Simulation summary

[transition-state theory on HSE06-D3(BJ)//r2SCAN+rVV10] monoclinic HfO2(001) after amination to coverages of 3.8 nm⁻² bridging NH2 and 3.8 nm⁻² bridging OH, reaction MoO2Cl2 → MoO2Cl* + Cl*, A = 1.06 nm², P = 10 Pa (remark: r2SCAN+rVV10 missed its lab check on sticking probabilities; a lower path may exist; the product can fall back, so it assumes a further step that takes 1 s; the slab has a lower form): lg(r_net / s⁻¹) per site, competing pathways excluded, T = 150 °C = -5.2, lg(r_net / s⁻¹) per site, competing pathways excluded, T = 250 °C = -4.2, lg(r_net / s⁻¹) per site, competing pathways excluded, T = 350 °C = -3.6, lg(r_net / s⁻¹) per site, competing pathways excluded, T = 450 °C = -3.2
[transition-state theory on rev-vdW-DF2//r2SCAN+rVV10] clean TiN(100), reaction Mo(CO)6 → Mo(CO)5* + CO* at a full inhibitor layer of methanethiol (bound by MeSH → CH3S* + ½ H2; 6.2 per nm²), less one molecule per cell,, A = 1.78 nm², P = 10 Pa (remark: not checked against measurements; the product can fall back, so it assumes a further step that takes 1 s; with estimated vibrations): lg(r_net / s⁻¹) per site, competing pathways excluded, T = 150 °C = -22.1, lg(r_net / s⁻¹) per site, competing pathways excluded, T = 250 °C = -20.9, lg(r_net / s⁻¹) per site, competing pathways excluded, T = 350 °C = -20.1
[r2SCAN+rVV10] clean platinum (111) surface, reaction [C5H4N]* + Ru(tmm)(CO)3 → [C5H4N]Ru(tmm)(CO)2* + CO (Ru(tmm)(CO)3 = tricarbonyl(trimethylenemethane)ruthenium) at a full inhibitor layer of pyridine (bound by pyridine → C5H4N* + ½ H2; 4.2 per nm²), surface cell area 1.67 nm² (remark: not checked against measurements; a structure isn't fully relaxed; other bonds change too; the top may be a constrained point on the way into the layer): TS energy relative to separated reactants = 2.24 eV
[ωB97M-V//r2SCAN+rVV10] OH-terminated amorphous SiO2 (4.1 OH nm⁻²), (ethylcyclopentadienyl)(pyrrolyl)ruthenium adsorbed on a full inhibitor layer of (dimethylamino)trimethylsilane (bound by SiMe3(NMe2) + H* → SiC3H9* + C2H7N; 2.8 per nm²), less one molecule per cell,, surface cell area 1.45 nm² (remark: not checked against measurements; one patch of a glass that a learned potential made; the slab has a lower form): energy of molecular adsorption, with negative values meaning bound = -0.84 eV
[r2SCAN+rVV10] bare W(110), reaction MoCl5 → MoCl4* + Cl* at a full inhibitor layer of phenol (bound by phenol → C6H5O* + ½ H2; 2.7 per nm²), less one molecule per cell,, 1.48 nm² cell (remark: not checked against measurements): TS energy relative to separated reactants = -4.46 eV, activation energy from the adsorbed state = 0.13 eV, increase in TS energy caused by the inhibitor, relative to the uninhibited surface, each at its best site = 2.30 eV, reaction energy before product desorption, relative to the separated reactants = -5.34 eV
[transition-state theory on rev-vdW-DF2//r2SCAN+rVV10] β-Si3N4(0001) with 6.0 OH and 6.0 NH per nm², (benzene)(1,3-cyclohexadiene)ruthenium adsorbed, 1.50 nm² cell, gas at 10 Pa (remark: not checked against measurements; the slab has a lower form): lg θ_eq for molecular adsorption at 250 °C, with no reactions considered = -9.1
[transition-state theory on HSE06-D3(BJ)//r2SCAN+rVV10] amorphous WO3 with 4.1 OH/nm² (model of the native oxide on W), tricarbonyl(cycloheptatriene)molybdenum adsorbed, surface cell area 1.46 nm² (remark: not checked against measurements; one patch of a glass that a learned potential made): Arrhenius activation energy of molecular desorption at 250 °C = 0.73 eV, 150 °C rate constant for desorption as the intact molecule, as log10(k/s⁻¹) = 9.6, 250 °C rate constant for desorption as the intact molecule, as log10(k/s⁻¹) = 11.2, 350 °C rate constant for desorption as the intact molecule, as log10(k/s⁻¹) = 12.3, 450 °C rate constant for desorption as the intact molecule, as log10(k/s⁻¹) = 13.1
[optB88-vdW//r2SCAN+rVV10] pristine cubic TaN(100), distorted, reaction Mo(C6H6)2 → Mo(C6H6)* + C6H6*, surface cell area 1.54 nm² (remark: r2SCAN+rVV10 missed its lab check on barriers; a lower, reacted state exists; a structure isn't fully relaxed; from a constrained structure, not a true saddle; its electronic state is in doubt; the ideal slab's distortion is peculiar to this cell): activation energy from the adsorbed state = -0.17 eV
[transition-state theory on rev-vdW-DF2//r2SCAN+rVV10] clean copper (110) surface, reaction [C4H9S]* + HfCl4 → Cl* + [C4H9S]HfCl3 at a full inhibitor layer of butanethiol (bound by BuSH → C4H9S* + ½ H2; 5.6 per nm²), less one molecule per cell,, A = 1.08 nm², P = 10 Pa (remark: not checked against measurements; from a constrained structure, not a true saddle; the products lie above the transition state; the top may be a constrained point on the way into the layer; with estimated vibrations): k_B T² d ln k/dT for the reaction from the adsorbed state at 250 °C = 0.74 eV, log10 k_fwd (k_fwd in s⁻¹, adsorbed reactant) at 250 °C = 5.5, log10 of the probability of reaction per gas-surface collision at 250 °C = -8.1
[transition-state theory on rev-vdW-DF2//r2SCAN+rVV10] native cobalt oxide, modelled as wurtzite CoO(0001) with 5.7 bridging OH/nm², reaction MoCl5 → MoCl4* + Cl* at a full inhibitor layer of 3-hexyne (bound by hexyne + H* → C6H11*; 2.8 per nm²), A = 1.40 nm², P = 10 Pa (remark: not checked against measurements; from a constrained structure, not a true saddle; its electronic state is in doubt; the adsorbed precursor is ionized, so this holds only at about one per cell; the product can fall back, so it assumes a further step that takes 1 s; this method nearly closes the oxide's gap; with estimated vibrations): lg(r_net / s⁻¹) per site, competing pathways excluded, T = 250 °C = -8.9, lg(r_net / s⁻¹) per site, competing pathways excluded, T = 400 °C = -9.9, lg(r_net / s⁻¹) per site, competing pathways excluded, T = 550 °C = -10.5
[optB88-vdW//r2SCAN+rVV10] clean ruthenium (0001) surface, reaction Hf(NMe2)4 → Hf(NMe2)3* + NMe2* (Hf(NMe2)4 = tetrakis(dimethylamido)hafnium) at a full inhibitor layer of phenol (bound by phenol → C6H5O* + ½ H2; 2.5 per nm²), surface cell area 1.57 nm² (remark: not checked against measurements; the inhibitors move aside, over an unknown barrier): reaction energy before product desorption, relative to the separated reactants = -1.21 eV
[HSE06-D3(BJ)//r2SCAN+rVV10] m-ZrO2(-111) hydroxylated with 4.5 bridging OH nm⁻², reaction MoCl5 → MoCl4* + Cl* at a full inhibitor layer of ethanol (bound by EtOH + OH* → C2H5O* + H2O; 4.5 per nm²), surface cell area 1.33 nm² (remark: not checked against measurements; in the adsorbed product the ligand only bridges to the surface): reaction energy before product desorption, relative to the separated reactants = -1.55 eV
[transition-state theory on HSE06-D3(BJ)//r2SCAN+rVV10] hydroxylated (0001) surface of hexagonal La2O3 with 10.0 OH groups per nm², tricarbonyl(trimethylenemethane)ruthenium adsorbed on a full inhibitor layer of aniline (bound by aniline + OH* → C6H6N* + H2O; 3.3 per nm²), surface cell area 1.20 nm² (remark: not checked against measurements; the slab has a lower form; the surface has many forms, and lower ones may exist; with estimated vibrations): Arrhenius activation energy of molecular desorption at 250 °C = 0.62 eV, 150 °C rate constant for desorption as the intact molecule, as log10(k/s⁻¹) = 10.1, 250 °C rate constant for desorption as the intact molecule, as log10(k/s⁻¹) = 11.6, 350 °C rate constant for desorption as the intact molecule, as log10(k/s⁻¹) = 12.5
[transition-state theory on HSE06-D3(BJ)//r2SCAN+rVV10 (no better than guessing on published processes)] bare Si0.5Ge0.5(100), with buckled dimers (p(2×2)) versus amorphous SiO2 with 4.1 OH per nm², initial uptake of SiCl4 with no inhibitor, precursor at 10 Pa (remark: r2SCAN+rVV10 missed its lab check on sticking probabilities; first steps on ideal surfaces, not a film's selectivity; one patch of a glass that a learned potential made; the limits are for a further step that takes 1 s or no time; the reference surface relaxed to a lower form; the slab has a lower form; this approach missed its lab check on selectivity; uptake on bare SiGe is rough): upper bound on log₁₀[r_uptake(bare SiGe)/r_uptake(SiO2)] at T = 600 °C = 5.0
[transition-state theory on optB88-vdW//r2SCAN+rVV10] OH-terminated wurtzite ZnO(0001) with a bridging hydroxyl density of 5.6 nm⁻², reaction [C4H9S]* + HfCl4 → Cl* + [C4H9S]HfCl3 at a full inhibitor layer of butanethiol (bound by BuSH + OH* → C4H9S* + H2O; 5.5 per nm²), less one molecule per cell,, A = 1.44 nm², P = 10 Pa (remark: not checked against measurements; no saddle was found; other bonds change too; the adsorbed product is only the whole precursor, with a bridging ligand; the polar slab has an unscreened field; the products lie above the transition state; with estimated vibrations): lg(r_net / s⁻¹) per site, competing pathways excluded, T = 150 °C = -11.8, lg(r_net / s⁻¹) per site, competing pathways excluded, T = 250 °C = -8.4, lg(r_net / s⁻¹) per site, competing pathways excluded, T = 350 °C = -6.1
[transition-state theory on rev-vdW-DF2//r2SCAN+rVV10 (no better than guessing on published processes)] amorphous WO3 with 4.1 OH per nm² (a model of tungsten's native oxide) versus amorphous Si3N4 with 4.3 NH2 and 4.3 NH per nm², initial uptake of bis(acetylacetonato)dioxomolybdenum with no inhibitor, 10 Pa precursor partial pressure (remark: this method missed its lab check on sticking probabilities; first steps on ideal surfaces, not a film's selectivity; one patch of a glass that a learned potential made; the limits are for a further step that takes 1 s or no time; the slab has a lower form; this approach missed its lab check on selectivity; uptake on Si3N4 may be too low; uptake on oxidised W is rough): lower bound on log10 of the oxidized W:Si3N4 uptake-rate ratio at 250 °C = -2.1, lower bound on log10 of the oxidized W:Si3N4 uptake-rate ratio at 350 °C = -4.1, upper limit of log10 of the uptake rate on oxidised W over that on Si3N4 at 250 °C = -0.6, upper limit of log10 of the uptake rate on oxidised W over that on Si3N4 at 350 °C = -0.6
[r2SCAN+rVV10] clean TiC(100), reaction [C4H9S]* + Hf(NMe2)4 → NMe2* + [C4H9S]Hf(NMe2)3 (Hf(NMe2)4 = tetrakis(dimethylamido)hafnium) at a full inhibitor layer of butanethiol (bound by BuSH → C4H9S* + H*; 2.5 per nm²), less one molecule per cell,, surface cell area 1.21 nm² (remark: not checked against measurements): reaction energy before product desorption, relative to the separated reactants = -0.87 eV
[r2SCAN+rVV10] amorphous Al2O3 with 7.2 OH per nm², reaction O-[C8H11O2Si]* + MoCl5 → O-MoCl4* + [C8H11O2Si]Cl at a full inhibitor layer of trimethoxy(phenyl)silane (bound by SiPh(OMe)3 + H* → SiC8H11O2* + CH4O; 1.8 per nm²), 1.11 nm² cell (remark: not checked against measurements; an unconfirmed saddle; one patch of a glass that a learned potential made; the slab has a lower form): TS energy relative to separated reactants = -0.05 eV, activation energy from the adsorbed state = 0.96 eV
[transition-state theory on rev-vdW-DF2//r2SCAN+rVV10 (no better than guessing on published processes)] Cu(111) (bare) versus the hydroxylated monoclinic ZrO2(-111) surface (4.5 bridging OH groups per nm²), initial uptake of (cyclopentadienyl)trimethoxohafnium with no inhibitor, 10 Pa precursor partial pressure (remark: this method missed its lab check on sticking probabilities; first steps on ideal surfaces, not a film's selectivity; this approach missed its lab check on selectivity; uptake on ZrO2 may be too high): log10(R_Cu(111)/R_ZrO2) for uptake at 150 °C = -7.6, log10(R_Cu(111)/R_ZrO2) for uptake at 250 °C = -7.7
[transition-state theory on rev-vdW-DF2//r2SCAN+rVV10] bare NiSi(010), in the setting Pnma, whose b is the shortest axis, bis(ethylcyclopentadienyl)ruthenium adsorbed, 1.13 nm² cell (remark: not checked against measurements; crowded by its periodic images; the adsorbed molecule has a nearly broken bond; the slab has a lower form): Arrhenius activation energy of molecular desorption at 250 °C = 1.93 eV, 150 °C rate constant for desorption as the intact molecule, as log10(k/s⁻¹) = -4.4, 250 °C rate constant for desorption as the intact molecule, as log10(k/s⁻¹) = 0.0, 350 °C rate constant for desorption as the intact molecule, as log10(k/s⁻¹) = 3.0, 450 °C rate constant for desorption as the intact molecule, as log10(k/s⁻¹) = 5.1
[transition-state theory on r2SCAN+rVV10] product state of O-H* + Mo(PhEt)2 → O-Mo(PhEt)(PhEt·H)* on a-TiO2 at 4.1 OH nm⁻², reaction Mo(PhEt)(PhEt·H)* + H2 → MoH(PhEt)* + PhEt·H2, A = 1.46 nm², P = 10 Pa (remark: not checked against measurements; a lower path may exist; one patch of a glass that a learned potential made; other bonds change too; the precursor's own reaction is doubtful): lg(r_net / s⁻¹) per site, competing pathways excluded, T = 150 °C = -8.5, lg(r_net / s⁻¹) per site, competing pathways excluded, T = 250 °C = -5.3, lg(r_net / s⁻¹) per site, competing pathways excluded, T = 350 °C = -3.3, lg(r_net / s⁻¹) per site, competing pathways excluded, T = 450 °C = -2.1
[transition-state theory on optB88-vdW//r2SCAN+rVV10] Si0.5Ge0.5(100)-2×1 surface with one hydrogen atom bonded to each end of every dimer, reaction Ge-H* + Si3H8 → Ge-SiH2(SiH3)* + SiH4, A = 1.22 nm², P = 10 Pa (remark: r2SCAN+rVV10 missed its lab check on sticking probabilities; one random arrangement of the alloy; with estimated vibrations): log10 k_fwd (k_fwd in s⁻¹, adsorbed reactant) at 250 °C = -5.4
[optB88-vdW//r2SCAN+rVV10] uncovered WC(0001) terminated by W, reaction C4H12NSi* → CH3* + C3H9NSi* at a full inhibitor layer of (dimethylamino)trimethylsilane (bound by SiMe3(NMe2) → SiC4H12N* + CH3*; 1.1 per nm²), surface cell area 0.88 nm² (remark: r2SCAN+rVV10 missed its lab check on layers' densities and losses): activation barrier = 0.87 eV
[transition-state theory on r2SCAN+rVV10] clean cobalt (0001) surface, tris(acetylacetonato)ruthenium adsorbed, surface cell area 1.47 nm² (remark: crowded by its periodic images; the adsorbed molecule has a nearly broken bond): Arrhenius activation energy of molecular desorption at 250 °C = 2.86 eV, log10(ν_des / s⁻¹) for desorption of the intact molecule at 250 °C = 22.0, 150 °C rate constant for desorption as the intact molecule, as log10(k/s⁻¹) = -12.1, 250 °C rate constant for desorption as the intact molecule, as log10(k/s⁻¹) = -5.5, 350 °C rate constant for desorption as the intact molecule, as log10(k/s⁻¹) = -1.2, 450 °C rate constant for desorption as the intact molecule, as log10(k/s⁻¹) = 2.0